DFT results

Within harmonic transition-state theory on RPBE//rev-vdW-DF2, the reaction AlH3(N(CH3)3)* → AlH3* + N(CH3)3* on Rh(111) precovered with 1.9 acac per nm² (1.57 nm² cell, acac: acetylacetonate) (remark: the barrier may be too high, as the path starts above the reactants' lowest state; only an estimate, as no saddle converged; may be too fast, as any rise to the separated fragments isn't counted) is found to have a log10(sr) at 300 °C, with sr the reactive sticking coefficient without blocking by the layer of -7.8.
Ag on Zr's site in monoclinic ZrO2 in P21/c (charge 0, spin 1/2, about C1 symmetry, nucleus: O with 2 Zr at 2.08 to 2.12 Å and 1 O at 2.36 Å, with the most spin) was studied in HSE (remark: a lower, rearranged state exists), where its ¹⁷O principal hyperfine coupling constant (smallest in magnitude) equals 73.4 MHz, its ¹⁷O principal hyperfine coupling constant (middle by magnitude) equals 75.6 MHz, its largest-magnitude principal value of the ¹⁷O hyperfine tensor equals -282 MHz and its A_iso^core(¹⁷O) equals 102 MHz.
Within LAK on r2SCAN geometries, 4H-SiC (P63mc) with Be on 2.78% of the C sites (1.3×10²¹ cm⁻³) (periodic array of neutral dopants, site beside 4 Si (quasi-cubic), at the undoped r2SCAN lattice, site symmetry 3m, no spin-orbit coupling) (remark: not checked against measurements; another form is close in energy, and other methods may prefer it; the valence band edge is ill-defined) is found to have a theoretical mean energy of the second-lowest minority-spin Be p level in the gap (above the valence band edge) of 1.56 eV, a theoretical bottom of the second-lowest minority-spin Be p level in the gap (above the valence band edge) of 1.03 eV, a theoretical top of the second-lowest minority-spin Be p level in the gap (above the valence band edge) of 2.02 eV, a filling of the second-lowest minority-spin Be p level in the gap of 2.0 % and a share on Be of the second-lowest minority-spin Be p level in the gap of 26 %.
Within r²SCAN, Nb substituting for Rh at the Σ3 (112)[1-10] symmetric tilt grain boundary in CsCl-type RhAl (one solute atom per 0.87 nm²) (remark: not checked against measurements) is found to have an energy change on moving the solute from a substitutional site in bulk RhAl to the most stable segregation site of -0.96 eV.